Simulation summary

- PbZnPF (P4/nmm, no. 129), (100)-oriented surface, thickness t = 4.0 Å: GLLB-SC theoretical E_g (direct) 2.543 eV
- wurtzite GaAs (P63mc), (11-20) surface, 10.0 Å film: PBE+D3 theoretical E_g (direct) 1.291 eV [experiment: bulk GaAs (zincblende, F-43m): band gap = 1.42 eV (298 K)]
- ordered InP0.5As0.25Sb0.25 (Cm, no. 8), (010)-oriented surface, thickness t = 6.4 Å: PBEsol theoretical E_g (direct) 0.652 eV
- ordered Mg0.2Zn0.8S, (11-20) film, roughly 8 angstroms thick, using the ordered phase's crystallographic axes, outermost sulfur atoms replaced by oxygen: PBE theoretical E_g (direct) 1.735 eV